First-principles data

At the an optimally tuned hybrid (PBE-based, with a spin-orbit correction) level, BiHfVO6 (space group P21212) shows a theoretical excess of the least direct gap over the band gap, by the optimally tuned hybrid of 0.00 eV.
At the r2SCAN+rVV10 level, BaSbSe2F (space group #31) shows a density of 5.39 g/cm³, an energy above competing phases of 25 meV/atom and a cohesive energy of 4.18 eV/atom.